DFT results

DFT (r2SCAN) gives Ta-site vanadium (17-fold site) in NSi₃Ta₅ (#193) (doped with 10% vanadium) an a of 7.403 angstrom, a c-axis lattice parameter of 5.366 angstrom, a mean distance between the dopant and its 2 nearest neighbours of 2.134 angstrom and a volume change per atom of -1.137 %.